Computed values

DD-RSH-CAM run on GaAl3P4 in P-43m, Ru on Al's site, an ordered alloy finished: ZPL energy for electron capture by the +1 charge state = 1.36 eV, lattice reorganization energy λ (e⁻ capture, initial q = +1) = 0.24 eV, avg. phonon energy (e⁻ capture at q = +1) = 37 meV, Huang–Rhys factor (lower bound) for electron capture in the +1 charge state = 6.6, classical energy barrier to non-radiative electron capture by the defect in charge state +1 = 1.27 eV, PL peak position for radiative electron capture by the +1 charge state = 1.12 eV